Simulation summary

ordered Sc$_{0.75}$Ga$_{0.25}$N (R$\bar{3}$m) | LAK (remark: doubtful: it includes the strain energy of another functional's geometry) | ΔH$_{f}$: -1.6 eV per atom
Mg$_{2}$SnCdS$_{4}$ (P4/mmm) | DFT-PBE (remark: doubtful: it includes the strain energy of another functional's geometry) | ΔH$_{f}$: -0.9 eV per atom